crystal & symmetry & case & functional & remark & result \\
\hline
ScAlO$_{3}$ perovskite & Pnma & Ti incorporated on the Sc sublattice (TiSc), 1-in-8 replacement & SevenNet-0+D3(BJ) (machine-learned potential) & - & substitution energy E$_{sub}$ 2.12 eV \\
LaCuO$_{3}$ & Imma & neutral O vacancy defect (VO) (6-fold site), 40-atom host supercell, chemical potentials taken from the elemental phases & HSE & doubtful: it includes the strain energy of another functional's geometry & formation enthalpy 0.02 eV \\
Sc$_{2}$SnO$_{2}$ & I4/mmm & (100) surface plane, 5.3 Å thick & r²SCAN & - & E$_{surf}$ 1.03 J/m^2 \\
TiNi3Zn2 & P-3m1 & (10-10) surface, 10.6 Å film & HISS & - & average DOS within approximately ±0.2 eV of the Fermi level 0.423 states/eV per atom \\
Ra$_{2}$CaSeO$_{6}$ & Fm$\bar{3}$m & (110) surface plane, 8.8 Å thick & HSE & doubtful: it includes the strain energy of another functional's geometry & E$_{surf}$ 1.16 J/m^2 \\
Hf$_{3}$Au$_{2}$Al & Fd$\bar{3}$m & Ag incorporated on the Au sublattice (AgAu), 1-in-8 replacement & vdW-DF-cx & doubtful: it includes the strain energy of another functional's geometry & substitution energy E$_{sub}$ 0.97 eV \\
Pb$_{2}$SeS & P4/mmm & Sb incorporated on the Se sublattice (SbSe), +0.75% (001) epitaxial strain, dopant fraction 1/8 & GGA-PBEsol & - & substitution energy E$_{sub}$ 1.82 eV \\
Ti$_{3}$AlC$_{2}$ MAX phase & - & Li incorporated on the Al sublattice (LiAl), 1-in-8 replacement & r²SCAN & - & unit-cell parameter a 3.070 Å; c 18.73 Å; avg. dopant–NN distance (12 neighbors) 3.012 Å; lattice volume change on a per-atom basis 0.602 % \\
Sc3O & P6322 & neutral N interstitial, 24-atom cell & GGA-PBEsol & - & average DOS within approximately ±0.4 eV of the Fermi level 1.107 states/eV per atom \\
Hf$_{2}$Te$_{3}$Se & Pm & - & GAM & doubtful: it includes the strain energy of another functional's geometry & energy of mixing ΔE$_{mix}$ (reference states: HfSe$_{2}$ and HfTe$_{2}$, both in space group R$\bar{3}$m) 1.726 meV/atom \\
perovskite BaSnO$_{3}$ & - & S incorporated on the O sublattice (SO), S doping level: 16.7% & HSE & - & avg. dopant–NN distance (2 neighbors) 2.461 Å; lattice volume change on a per-atom basis 12.32 % \\
CrClBr$_{2}$ & C2/m & - & LAK & doubtful: it includes the strain energy of another functional's geometry & formation energy per atom -1.37 eV per atom \\
YScPt$_{2}$ & Fm$\bar{3}$m & Nb incorporated on the Sc sublattice (NbSc), 1-in-8 replacement & GGA-PBEsol & - & substitution energy E$_{sub}$ 2.22 eV \\
PdCu3 & P63/mmc & neutral H interstitial, 24-atom cell & GGA-PBEsol & - & average DOS within approximately ±0.4 eV of the Fermi level 0.311 states/eV per atom \\
CaMg2Au2 & I4/mmm & Cd substituting for Ca, 1 in 5 & r²SCAN & - & average DOS within approximately ±0.4 eV of the Fermi level 0.378 states/eV per atom \\
CdZn$_{3}$O$_{4}$ & I$\bar{4}$2m & Sb incorporated on the Cd sublattice (SbCd), 1-in-4 replacement & BEEF-vdW & doubtful: it includes the strain energy of another functional's geometry & substitution energy E$_{sub}$ 1.12 eV \\
Ca$_{2}$In$_{2}$S$_{5}$ & P$\bar{3}$m1 & - & rSCAN & - & direction-averaged hole mass m$_{h}$ (harmonic mean) 0.746 m₀ \\
Al4Ti3C6 & R-3m & - & PET-OMat-S (machine-learned potential) & - & VRH shear modulus G 122.3 GPa; polycrystalline Young's modulus (Hill) 302.3 GPa; elastic constant C$_{11}$ 365.2 GPa; elastic constant C$_{12}$ 142.2 GPa; elastic constant C$_{13}$ 89.62 GPa; elastic constant C$_{33}$ 348.5 GPa \\
Pt$_{5}$AgZn$_{6}$ & Cmmm & - & rev-vdW-DF2 & - & average DOS within approximately ±0.4 eV of the Fermi level 0.225 states/eV per atom \\
K$_{4}$W$_{2}$OCl$_{10}$ & I4/mmm & neutral K vacancy defect (VK) (10-fold site), 34-atom host supercell, chemical potentials taken from the elemental phases & r2SCAN-L & doubtful: it includes the strain energy of another functional's geometry & formation enthalpy 2.65 eV \\
gamma-SrRh$_{2}$As$_{2}$ & - & (100) surface plane, 4.0 Å thick & r2SCAN+SOC & - & average DOS within approximately ±0.2 eV of the Fermi level 1.018 states/eV per atom \\
Ba$_{2}$MgAl$_{2}$As$_{4}$ & C2/m & (010) surface plane, 8.1 Å thick & r2SCAN+rVV10 & - & IP 3.44 eV \\
IrNi$_{2}$Sb$_{6}$ & P$\bar{3}$1m & (11$\bar{2}$0) surface plane, 6.6 Å thick & HSE & doubtful: it includes the strain energy of another functional's geometry & E$_{surf}$ 1.14 J/m^2 \\
AlInB$_{6}$N$_{6}$P$_{2}$ & C2 & - & HSE06+D3(BJ) & - & calculated E$_{g}$ 2.79 eV \\
Y$_{4}$SbBi$_{3}$ & P2/c & As incorporated on the Bi sublattice (AsBi) (site 3 of 3), 1-in-12 replacement & r²SCAN & - & substitution energy E$_{sub}$ -1.08 eV \\
Pd$_{3}$Au$_{2}$In$_{2}$Sn & R3m & (11$\bar{2}$0) surface plane, 6.6 Å thick & GAM & - & work function φ 4.36 eV \\
Pd$_{8}$SbP$_{2}$ & C2/m & (100) surface plane, 7.1 Å thick & r²SCAN & - & work function φ 4.67 eV \\
SrPtIn & - & thin film exposing the (001) face, ~14 Å thick, indexed on the ordered crystal's axes, outermost Pt replaced by Au & SG4 & - & work function φ 3.45 eV \\
Sr$_{2}$CaAg$_{3}$ & P$\bar{3}$m1 & (10$\bar{1}$0) surface plane, 9.3 Å thick & LDA & doubtful: it includes the strain energy of another functional's geometry & E$_{surf}$ 0.93 J/m^2 \\
MgCd$_{2}$ZnS$_{4}$ & R3m & - & HSE & - & mean atomic volume 23.4 Å³ per atom \\
Ti$_{4}$InBiN$_{2}$ & P$\bar{6}$m2 & P incorporated on the N sublattice (PN), 1-in-8 replacement & r2SCAN+rVV10 & - & average DOS within approximately ±0.4 eV of the Fermi level 0.632 states/eV per atom \\
ZrV$_{2}$SnSe$_{8}$ & P2/m & - & HSE06+D3(BJ) & - & maximum site-projected spin moment 1.797 μB \\